## Zn2TiO4 in P4322, Te substituting for Zn (6-fold site), 1 in 8
r2SCAN+D3(BJ)-ATM results
net spin magnetization integrated over the cell: 2 μ_B
maximum site-projected spin moment: 0.672 μ_B